Calculated properties

r2SCAN+rVV10 run on iridium cluster (n = 3) on a bare TiN(100) substrate, lowest in energy among the flat-lying isomers finished: shortest Ir-Ir bond length in the cluster = 2.52 angstrom, closest contact with a surface N atom = 1.94 angstrom, total Bader charge of the cluster = -1.29 e, Σm_Hirshfeld over the cluster atoms (spin only) = 0.7 μ_B, E_adh, frozen free-cluster reference (positive = bound) = 9.59 eV
optB86b-vdW on r2SCAN geometries run on ZrN (Fm-3m), Li_i migration (remark: not checked against measurements) finished: E_m (3D) = 1.46 eV, formation energy of the highest transition state for Li migration, referenced to bulk Li = 5.46 eV
BEEF-vdW on rev-vdW-DF2 geometries run on pristine (111) facet of Cu, ordered monolayer of the carboxylic acid C11H5F17O2 (R-COOH → RCOO* + ½ H2, R = 1H,1H,2H,2H-perfluorodecyl), grafting density 3.64 molecules/nm², 2 per simulation cell (remark: this kind of calculation missed its lab check; such changes were mostly too negative) finished: WF shift vs. uncoated substrate = 1.32 eV
rev-vdW-DF2 run on CH3CH(CH3)C(CH3)CH3 adsorbed on Ru/Si-terminated CsCl-type RuSi(110) finished: closest C(ads)–Si(surf) contact = 2.01 angstrom, max. C-C bond length (adsorbate) = 1.55 angstrom
LAK on r2SCAN geometries run on InGaZnO4 (amorphous), Zn atom (neighbours O at 1.93, 1.97, 2.01 and 2.10 Å; nearest metal Zn at 3.05 Å; 4.52 Å from the defect) at an O vacancy holding one H (charge 0; as H on metal; the missing O was bonded to 2 Ga and 1 Zn; nearest metals Ga at 1.9 Å, Zn at 2.5 Å, Ga at 2.9 Å, Ga at 3.0 Å and In at 3.6 Å) (remark: a learned potential made the glass; this form is never the stable one in HSE06) finished: s-like net spin within the atom's PAW radius = 0.003 electrons, p-orbital spin population in the atom's PAW sphere = 0.003 electrons, spin-up minus spin-down d occupation in the atom's PAW sphere = 0.002 electrons
r²SCAN run on β-Si3N4 (P6_3/m), substitutional C on the Si site adjacent to substitutional Hf on the Si site, charge -1, C1 but nearly Cs symmetry, local vibrational mode: the only one, mainly a stretch of N-C finished: harmonic isotope shift ν(¹³C) − ν(¹²C) for substitution of the defect C atom = -26.7 cm^-1, ν_harm(¹⁵N) − ν_harm(¹⁴N) for substitution of one N at a distance of 1.38 Å from the defect C = -16.4 cm^-1
r2SCAN + Landauer transport run on Σ5 (210)[001] symmetric tilt grain boundary in bcc Mo (remark: this method missed its lab check) finished: RA product = 0.947 fΩ m², mean reflection coefficient for electrons = 53.4 %, Landauer conductance divided by cross-sectional area = 0.5644 ×10¹⁵ S/m²
ωB97M-V/C-PCM//B3LYP-D4 run on reaction HF + GeH2(OH)(GeH3) → GeH4 + GeH2F(OH) in aqueous solution, solutes in molecular (undissociated) form, 1 M in pure water, implicit solvation only (remark: checked against only a few measurements) finished: Δ_rG(25 °C) = -48.2 kJ mol⁻¹
r2SCAN+rVV10 run on GaN in the flat-layer P6_3/mmc-type hexagonal structure (planarity imposed), 16.7% of cation sites occupied by La, epitaxially strained to the (0001) plane of the wurtzite phase at +3% biaxial strain, single Ga40La8N48 SQS finished: CN_eff(Ga) = 3.5, mean bond length at Ga sites = 1.939 angstrom, CN_eff(La) = 4.3, mean bond length at La sites = 2.363 angstrom, CN_eff(N) = 3.0, mean bond length at N sites = 1.944 angstrom
HSE06 on r2SCAN geometries run on amorphous InGaO_x (In/Ga = 2/1), O atom (bonded to 2 In and 1 Ga; 2.63 Å from the defect) at interstitial H (charge -1; as H on metal; nearest metals Ga at 1.5 Å, Ga at 2.6 Å, Ga at 2.9 Å, In at 2.9 Å and In at 3.3 Å) (remark: such values missed their lab check; a learned potential made the glass; usually not the lowest form at this charge; includes a lasting rearrangement of the glass) finished: ¹⁷O quadrupole coupling C_Q (eQV_zz/h) = 3.39 MHz
r2SCAN+rVV10 run on an antiparallel bilayer of HfSe2 sliding from AbC AcB to AbC BaC stacking, sites lettered from the bottom, anions in capitals (remark: this method missed its lab check) finished: shear domain wall thickness in the FK model = 4.70 nm
RPBE//rev-vdW-DF2 run on AlCl_ads + H_ads → Al_ads + HCl_ads on the (0001) surface of ruthenium (remark: this method puts whole depositions too far uphill) finished: reaction energy at infinite separation of the adsorbed species = 2.38 eV
HSE06 on r2SCAN+rVV10 geometries run on ZrO2:Ti (Pca2₁, Ti on 6.25% of cation sites), ε = +1% (biaxial), (001) film, Zr30Ti2O64 SQS supercell, uniform P reversal, spacer and polar layers trading places finished: theoretical bandgap energy (at the transition state) = 4.89 eV
B3LYP-D4/C-PCM run on the second transition state in the aqueous cleavage of the Si-N bond of Si(NH2)3-N(CH3)2 (a cluster model of SiCN) by HF with H3O⁺, 3 further explicit waters, etchant at 1 mol/L, its parts already together, associative path; at this point: Si-N breaks finished: d(Si–N) for the bond to the leaving group = 3.066 angstrom, imaginary frequency magnitude = 35 cm^-1
r²SCAN run on a-In–Ga–Zn–O with cation ratio In:Ga:Zn = 4:2:3, O atom (neighbours Ga at 1.88 Å (which has 4 O), In at 2.19 Å (5 O), In at 2.33 Å (6 O), In at 2.41 Å (6 O); 2.99 Å from the defect) at an O vacancy (charge +1; the missing O was bonded to 1 In and 2 Ga; nearest metals Ga at 1.8 Å, In at 1.9 Å, Ga at 2.9 Å, In at 3.0 Å and Zn at 3.3 Å) (remark: not checked against measurements; a learned potential made the glass; this form is never the stable one in HSE06) finished: ¹⁷O isotropic hfcc = -30.2 MHz, oxygen-17 principal hyperfine parameter A of smallest magnitude = -18.4 MHz, ¹⁷O HFC tensor principal value of intermediate magnitude = -18.6 MHz, largest-magnitude ¹⁷O A-tensor principal component = -53.5 MHz
RPBE run on Si substituting for Ru at the Σ5 (310)[001] symmetric tilt grain boundary in CsCl-type RuAl, 1.18 solute atoms per nm² (remark: not checked against measurements) finished: segregation energy at the most favorable site relative to the corresponding bulk RuAl site, negative if segregating = -1.63 eV